Computed values

Formula; Symmetry; Method; Result
LaCuMgS3; P2_1/m; r2SCAN; "elastic constant C11 92.7 GPa; elastic constant C12 40.3 GPa; elastic constant C13 51.4 GPa; elastic constant C22 153 GPa; elastic constant C23 44.7 GPa; elastic constant C33 124 GPa"
RbKZn2P2; P-3m1; r2SCAN+rVV10 shifted to the HSE06 gap; "n(E ⊥ c) at 589 nm 3.23; n_c(589 nm) 2.31"
C26H30O10; P-1; r2SCAN+rVV10; "conduction-band density-of-states effective mass 7.2 m₀; 300 K effective density of conduction-band states N_C 4.8e+20 per cm³; energy offset of the second conduction band from the first 0.15 eV; hole effective mass m_h* 6.9 m₀; m*_DOS,h 8.7 m₀; N_V (300 K) 6.5e+20 per cm³"
Na2LaBiO4; P2/m; r2SCAN shifted to the HSE06 gap + SOC; "theoretical absorption onset energy minus bandgap 0.53 eV; photon energy hν at the 10 per micron onset of direct absorption 3.80 eV; absorption coefficient at 589 nm from direct transitions 0.00 per μm; theoretical maximum power conversion efficiency of a 0.5 μm thick solar cell from direct absorption 4.2 %"